Computed values

the first transition state for Sc–O bond cleavage in ScF2(H2O)-OSc(OH)2(H2O) (Sc2O3 cluster model) by HF in water (3 further explicit waters, etchant at 1 mol/L, a path on which the metal first binds the new group; at this point: Sc-F forms) was studied in ωB97M-V/SMD//B3LYP-D4, where its Wiberg bond order (WBO) of the scandium–oxygen bond to the leaving group equals 0.49, its partial charge on the central Sc from IAO population analysis equals 1.50 e, its leaving-oxygen IAO charge equals -0.84 e and its Wiberg index of the developing Sc···F bond equals 0.08. the first transition state for Sc–O bond cleavage in Sc(OH)2(H2O)-OSc(OH)2(H2O) (Sc2O3 cluster model) by HF in water (3 further explicit waters, etchant at 1 mol/L, a path on which the metal first binds the new group; at this point: Sc-F forms) was studied in ωB97M-V/SMD//B3LYP-D4, where its Wiberg bond order (WBO) of the scandium–oxygen bond to the leaving group equals 0.46, its partial charge on the central Sc from IAO population analysis equals 1.38 e, its leaving-oxygen IAO charge equals -0.84 e and its Wiberg index of the developing Sc···F bond equals 0.07. the second intermediate in the aqueous cleavage of the Sc-O bond of Sc(OH)F(H2O)-OSc(OH)2(H2O) (a cluster model of Sc2O3) by HCl (3 further explicit waters, etchant at 1 mol/L, its parts already together, a path on which the metal first binds the new group; at this point: with the bond whole and a new group other than water on the metal) was studied in ωB97M-V/SMD//B3LYP-D4, where its Wiberg bond order (WBO) of the scandium–oxygen bond to the leaving group equals 0.19, its partial charge on the central Sc from IAO population analysis equals 1.30 e, its leaving-oxygen IAO charge equals -0.69 e and its Sc-Cl Wiberg bond order (new bond) equals 0.66. Within ωB97M-V/SMD//B3LYP-D4, the first transition state for Sc–O bond cleavage in Sc(OH)2(H2O)-OSc(OH)2(H2O) (Sc2O3 cluster model) by H3PO4 in water (3 further explicit waters, etchant at 1 mol/L, a path on which the metal first binds the new group; at this point: Sc-O forms) is found to have a Wiberg bond order (WBO) of the scandium–oxygen bond to the leaving group of 0.50, a partial charge on the central Sc from IAO population analysis of 1.43 e, a leaving-oxygen IAO charge of -0.83 e and a Wiberg index of the developing Sc···O bond of 0.08.